Calculated properties

compound & symmetry & case & theory & remark & result \\
\hline
4H-SiC & P63mc & La on C's site, 4H polytype, hexagonal (h) C site, charge +3, La relaxed off the site, no free-carrier scattering, 1e20 defects/cm³ & r2SCAN + T-matrix and Boltzmann transport & this method missed its lab check on dopants that give free carriers; the defect's scattering is probably a little low & 300 K lattice thermal conductivity k⊥c 104 W/m-K; c-axis lattice thermal conductivity κL at 300 K 93.4 W/m-K \\
indium gallium zinc oxide & R3m & Ir_Zn center, orientationally averaged, ordered configuration, +3 charge state, without scattering by free carriers & r2SCAN + T-matrix and Boltzmann transport & this method missed its lab check on dopants that give free carriers; the defect's scattering is probably a little low; the real, disordered material conducts heat much less well & 300 K lattice thermal conductivity at a defect density of 1E17 cm-3 24.0 W/m-K; kL (300 K, defect conc. 1e18 cm⁻³) 23.8 W/m-K; lattice thermal conductivity at 300 K for a defect concentration of 1 × 10¹⁹ cm⁻³ 22.2 W/m-K; lattice thermal conductivity at 300 K for a defect concentration of 1 × 10²⁰ cm⁻³ 16.0 W/m-K; κL at 300 K with 1 × 10²¹ defects/cm³ 8.26 W/m-K \\
α-gallium(III) oxide & R-3c & Zn_Ga center, charge state +1, 2 unpaired electrons, free-carrier scattering neglected, defect concentration 1 × 10²⁰ cm⁻³, directionally averaged & PBEsol (partly with r2SCAN force constants) + T-matrix and Boltzmann transport & the same calculation in r2SCAN missed its lab check on dopants that give free carriers; leaves out scattering by the defect's spin or reorientation; the change in the bonds probably reaches beyond the atoms calculated; sensitive to a small gap between the defect's levels & lattice thermal conductivity κL at 300 K in the mass-only approximation for defect scattering 15.2 W/m-K \\
bixbyite In2O3 & Ia-3 & P on O's site, charge +3, P relaxed off the site, like an interstitial beside a vacancy, no free-carrier scattering & HSE06 (partly with r2SCAN force constants) + T-matrix and Boltzmann transport & the same calculation in r2SCAN missed its lab check on dopants that give free carriers; the defect's scattering is probably a little low & 300 K lattice thermal conductivity at a defect density of 1E17 cm-3 12.7 W/m-K; kL (300 K, defect conc. 1e18 cm⁻³) 12.6 W/m-K; lattice thermal conductivity at 300 K for a defect concentration of 1 × 10¹⁹ cm⁻³ 11.5 W/m-K; lattice thermal conductivity at 300 K for a defect concentration of 1 × 10²⁰ cm⁻³ 7.69 W/m-K \\
zinc-blende GaAs & F-43m & interstitial Ta, charge +2, 3 unpaired electrons, no free-carrier scattering & PBEsol (partly with r2SCAN force constants) + T-matrix and Boltzmann transport & the same calculation in r2SCAN missed its lab check on dopants that give free carriers; the defect's scattering is probably a little low; leaves out scattering by the defect's spin or reorientation & 300 K lattice thermal conductivity at a defect density of 1E17 cm-3 35.9 W/m-K; kL (300 K, defect conc. 1e18 cm⁻³) 35.4 W/m-K; lattice thermal conductivity at 300 K for a defect concentration of 1 × 10¹⁹ cm⁻³ 31.3 W/m-K; lattice thermal conductivity at 300 K for a defect concentration of 1 × 10²⁰ cm⁻³ 18.4 W/m-K; κL at 300 K with 1 × 10²¹ defects/cm³ 7.00 W/m-K \\
β-silicon nitride & - & Pt_i center, defect charge q = 0, n_def = 1 × 10^20 cm^-3, orientation-averaged & HSE06 (partly with r2SCAN force constants) + T-matrix and Boltzmann transport & the same calculation in r2SCAN missed its lab check; may not be converged in the phonon mesh; the change in the bonds probably reaches beyond the atoms calculated; this method makes the pure crystal's conductivity far too high & LTC at 300 K with the defect modelled as massless and altering only the interatomic force constants 137 W/m-K \\
hexagonal gallium nitride & - & Mn_Ga center, q = +2, S = 2/2, without phonon–carrier scattering, n_def = 1×10²⁰ cm⁻³ & HSE06 (partly with r2SCAN force constants) + T-matrix and Boltzmann transport & the same calculation in r2SCAN missed its lab check on dopants that give free carriers; the defect's scattering is probably a little low; leaves out scattering by the defect's spin or reorientation; the change in the bonds probably reaches beyond the atoms calculated; from a small supercell, whose images affect the defect strongly & 300 K lattice thermal conductivity k⊥c 162 W/m-K; c-axis lattice thermal conductivity κL at 300 K 151 W/m-K \\
wurtzite zinc oxide & P63mc & Al_i center, charge state +3, free-carrier scattering neglected, defect concentration 1 × 10²⁰ cm⁻³, directionally averaged & r2SCAN + T-matrix and Boltzmann transport & this method missed its lab check on dopants that give free carriers; the defect's scattering is probably a little low; rough, as an atom is too loosely held to be harmonic; its structure depends on the supercell's size & LTC at 300 K with the defect modelled as massless and altering only the interatomic force constants 19.4 W/m-K \\